DFT results

Task: estimate the SOGGA result for orthorhombic CuBiS2 (Pnma).
Answer: theoretical smallest direct gap 0.647 eV
When CuBiS2 (Pnma) is measured, the band gap is 1.65 eV.

Task: estimate the GW (G₀W₀@r2SCAN) result for 2H delafossite YCuO2 ((0001) biaxial strain, ε_∥ = +1%, ε_⊥ = 0).
Answer: theoretical smallest direct gap 3.746 eV

Q: What does DD-r2SCANH give for orthorhombic Pt2SeS (Fmmm) (-2.25% uniaxial strain parallel to [100])?
A: The theoretical smallest direct gap is 0.919 eV.

Task: estimate the BLYP result for rhombohedral CsInBr2 (R-3m) ((0001) biaxial strain, ε_∥ = +2.25%, ε_⊥ = 0).
Answer: theoretical smallest direct gap 3.036 eV

Task: estimate the optB88-vdW result for cubic Ba2SrWO6 (Fm-3m).
Answer: theoretical smallest direct gap 2.751 eV

Task: estimate the HSEsol result for monoclinic PbSn2ZnS4 (Cm) (ε_biax = -3% in the (100) plane).
Answer: theoretical smallest direct gap 1.510 eV, energy relative to the unstrained cell 8.141 meV/atom and mean in-plane stress, positive in tension -1.834 GPa

Q: What does HSE06 give for SiC (Imm2) (at 4 GPa)?
A: The theoretical smallest direct gap is 2.476 eV.
Measurements on SiC (cubic, F-43m) at ambient pressure find a smallest direct gap of 6.0 eV (300 K).

Q: What does PBE0+SOC give for orthorhombic Na2TiSe3 (Imm2) (keeping the Ag2TiSe3 lattice)?
A: The theoretical smallest direct gap is 3.452 eV.

Task: estimate the GW (G₀W₀@r2SCAN) result for monoclinic Pb4Cd2S3Se3 (C2/m) (+2.25% uniaxial strain parallel to [010]).
Answer: theoretical smallest direct gap 1.073 eV

Q: What does LDA give for monoclinic MgWSe4 (C2/c) (remark: doubtful: the gap is so narrow that the bands may be crossed or inverted)?
A: The theoretical smallest direct gap is 0.152 eV.

Task: estimate the HSE06 result for orthorhombic CdZn4S4Se (Imm2) (keeping the MgZn4S4Se lattice).
Answer: theoretical smallest direct gap 2.760 eV

Task: estimate the GW (G₀W₀@r2SCAN) result for gamma-Sn3N4.
Answer: theoretical smallest direct gap 1.487 eV
Measurements on Sn3N4 (Fd-3m) find a band gap of 1.55 eV (γ, spinel).